{"compound": "HfNi2", "space_group": "I4/mmm", "method": "DFT (PBEsol)", "calculated bandgap [eV]": 0.0}
{"compound": "ordered In0.5Ga0.5Se", "system": "ultrathin sheet, -1.6% uniaxial strain in its plane, at right angles to a shortest lattice vector", "method": "HSE06+D3(BJ)", "remark": "doubtful: the step to a band edge, which was taken from another method's bands, may not hold here", "calculated bandgap [eV]": 2.4}
{"compound": "marcasite-type FeP2", "space_group": "Pnnm", "method": "GW (G0W0@PBE)", "calculated bandgap [eV]": 0.6, "experimental value": "band gap 0.37 eV"}
{"compound": "H2O", "space_group": "P42nm, tetragonal", "system": "+1.2% uniaxial strain along [001]", "method": "GW (G0W0@PBE)", "calculated bandgap [eV]": 9.0, "experimental value": "unstrained H2O (ice, P63/mmc): optical gap 7.4 eV (ultraviolet absorption edge)"}
{"compound": "2H-WSe2", "space_group": "P63/mmc", "method": "r2SCAN+rVV10", "calculated bandgap [eV]": 1.1, "experimental value": "band gap 1.22 eV (indirect)"}
{"compound": "ordered K0.5Li0.5AuS", "space_group": "Amm2, orthorhombic", "system": "+1.6% biaxial strain in the (001) plane, other dimensions held", "method": "GW (G0W0@PBE)", "calculated bandgap [eV]": 2.9}
{"compound": "Na3AsSe3", "space_group": "R3c, rhombohedral", "method": "DFT (PBEsol)", "calculated bandgap [eV]": 1.7}
{"compound": "Hf3NbS8", "space_group": "P2/m, monoclinic", "method": "DFT (LDA)", "calculated bandgap [eV]": 0.0}
{"compound": "ordered LiTa0.5Nb0.5O3", "space_group": "R-3, rhombohedral", "system": "-4.5% biaxial strain in the (0001) plane", "method": "optB88-vdW", "calculated bandgap [eV]": 2.8}
{"compound": "Cu2SnS3", "space_group": "Cc", "method": "DFT (LDA)", "calculated bandgap [eV]": 0.0}
{"compound": "In2AlP2As", "space_group": "Cm", "system": "-2% uniaxial strain along [010]", "method": "DFT (PBEsol)", "calculated bandgap [eV]": 0.8}
{"compound": "WAl4", "space_group": "Cm, monoclinic", "method": "DFT (PBE)", "calculated bandgap [eV]": 0.0}